Simulation summary

r2SCAN+rVV10 predicts that a parallel bilayer of WS2 in AbA BcB stacking (sites lettered from the bottom, anions in capitals) has a vdW gap d_vdW (atomic plane to atomic plane) of 3.137 Å, a potential step ΔV (upper minus lower vacuum) of -53.1 mV, an in-plane rigid-layer mode frequency of 16.5 1/cm and a rigid-layer compressional mode frequency of 28.8 1/cm.
DFT-LDA predicts that polar orthorhombic (Pca21) ZrO2 ((111) orientation, 0% biaxial strain, uniform P reversal, SA pathway (O across the cation planes) via Pbcm) (remark: not checked against measurements) has an activation barrier for ferroelectric switching of 137.2 meV per formula unit and a P_s along c (ΔP/2) of 66.1 μC/cm².